Simulation summary

According to r2SCAN+rVV10, triclinic C26H22Cu3N8O10 (P-1, no. 2) has a K0 of 28 GPa.
According to DFT-r2SCAN, orthorhombic Mn3Co3Ga2 (Pmmm, no. 47) has a K0 of 103 GPa.